Computed values

[HSEsol] HfGeZrTiO8 (I-4) (remark: doubtful: it includes the strain energy of another functional's geometry): energy of mixing from Hf2ZrTiO8 and Ge2ZrTiO8 in the I-4 structure = -54.78 meV/atom